First-principles data

Task: estimate the HSE06-D3(BJ)//r2SCAN+rVV10 result for the reaction Si2H6(g) + Cl* → SiH3* + SiH3Cl(g) (exchange with a surface group; the two bonds swap partners) at a surface Si atom that is rebonded to a step on stepped Cl-covered Si(001)-(2×1) with SB steps of the rebonded type (surface cell area 4.73 nm²) (remark: not checked against measurements).
Answer: activation energy from the adsorbed state 2.25 eV and energy of the transition state above the separated reactants 1.86 eV